| formula | system | theory | remark | result |
|---|---|---|---|---|
| pristine anatase TiO₂(101) | ordered monolayer of the thiol C11H24S (R-SH → RS* + H*, R = undecyl, H* on a surface anion), packing density 2.58 molecules/nm², 1 per supercell | rev-vdW-DF2 | this kind of calculation missed its lab check; such tilts were far too large; protons moved, so the layer isn't quite the equation's product | chain tilt with respect to the substrate normal 62 degrees |
| gaseous TiOCl | name: chlorooxotitanium | ωB97M-V//ωB97X-D3(BJ) | - | contribution of titanium 3d atomic orbitals to the molecular orbital that loses an electron on vertical ionization 88 %; contribution of chlorine 3p atomic orbitals to the molecular orbital that loses an electron on vertical ionization 4 %; portion of the vertically ionised orbital falling outside the shells occupied in the free atoms 6 %; RMS radius of the vertically ionized orbital 1.1 Å |